DFT results

With PET-MAD-S 1.6 (machine-learned potential), we obtain for the neutral $\mathrm{V_{Ta}}$ defect in Zn$_{4}$Pd$_{5}$Ta (P4/mmm) (40-atom supercell, referenced to the pure elements) an E$_{form}$ of 1.7 eV.